Computed values

With PBEsol+DMFT, we obtain for La2MnZnAs2S2 in P-4m2 (-0.5% biaxial strain in the (100) plane) a highest long-lived on-site d-electron moment in the paramagnetic (PM) phase of 4.565 μ_B and a largest unscreened (instantaneous) d-shell local moment of 4.616 μ_B.
With TM, we obtain for GaAlLi<sub>2</sub>SSe<sub>3</sub> in P1, #1 an effective mass of electrons of 0.32 mₑ.